Calculated properties

With r2SCAN meta-GGA, we obtain for substitutional Cu on Ni sites at the NiAl(110)/O-terminated α-quartz SiO2(0001) coincidence interface (most stable solute position, Γ = 1/1.74 atoms/nm², 15:8 interface supercell, twisted by 30°, SiO2 lattice strained 2.9% and 0.8%) (remark: an idealized interface, with no sites tried inside the SiO2; the partner has distorted) a shortest Cu-Ni distance from the solute of 2.40 Å, a shortest Cu-Al distance from the solute of 2.61 Å, a shortest Cu-O distance from the solute of 3.31 Å, a net atomic charge of the Cu solute (Bader) of -0.31 e and a Voronoi cell volume of the Cu solute of 15.6 Å^3.